Calculated properties

## surface reaction MoO₂Br₂_ads → MoO₂Br_ads + Br_ads on Mo(321) with 12.6 × 10¹⁴ cm⁻² of preadsorbed NH, supercell area of 1.11 nm²
RPBE//rev-vdW-DF2 results
remark: it may split as it lands; a ligand has nearly left the adsorbed molecule
activation energy (E_a) relative to the adsorbed reactant state: 0.00 eV

## the reaction CH3CH(CH3)OH* → CH3CH(CH3)O* + H* on Rh(111) precovered with 2.5 Me-amd per nm², 1.57 nm² cell, Me-amd: N,N'-dimethylacetamidinate
r2SCAN+rVV10//rev-vdW-DF2 results
remark: the same calculation in rev-vdW-DF2 missed its lab check on clean surfaces' barriers; the slab's lower magnetic state isn't used
activation energy (E_a) relative to the adsorbed reactant state: 0.62 eV